Compound; Symmetry; System; Method; Remark; Substitution energy [eV]
Sr2NiSi3; Pmm2, no. 25; substitutional Cu on the Ni site, 1 out of 4; r2SCAN meta-GGA; -; 0.2
zinc-blende CdS; -; substitutional Sb on the Cd site, 1 out of 16; r2SCAN meta-GGA; -; 3.3
TiNi5Si; P4/mmm; Ag substituting for Ni (12-fold site), 1 in 20; MACE-MPA-0 (machine-learned potential); -; 1.3
Ba2Pt4Ga3Sb; C222, no. 21; substitutional Pd on the Pt site (site 1 of 3), 1 out of 12; HSE06 hybrid DFT; -; 0.1
NbIrNiZn; I-4m2; Co substituting for Ni, 1 in 8; r2SCAN meta-GGA; -; 0.3
GeBiTe3; P-31m; P substituting for Te, 1 in 18; MACE-MPA-0+D3(BJ) (machine-learned potential); -; 1.0
Sn3Ge2Si7; Pm, no. 6; substitutional C on the Ge site (next to 2 Si and 2 Sn), 1 out of 4; DFT (PBEsol); -; 1.6
Sc4In3AlN8; Pmm2; P substituting for N (site 3 of 6), 1 in 16; r2SCAN+D3(BJ)-ATM; -; 3.3
ordered LiSn0.5Ge0.5S2; Cm, no. 8; substitutional Ga on the Ge site, 1 out of 4; DFT (PBEsol); -; 0.1
ordered V3W0.5Mo0.5; Amm2, no. 38; substitutional Mn on the Mo site, 1 out of 4; DFT (PBEsol); -; -0.2
ordered InP0.375As0.25Sb0.375; Cm, no. 8; substitutional S on the P site (site 1 of 3), 1 out of 9; HSE06 hybrid DFT; doubtful; -0.1
L12 VPt3; -; substitutional Cr on the vanadium site, 1 out of 8; r2SCAN meta-GGA; -; 0.6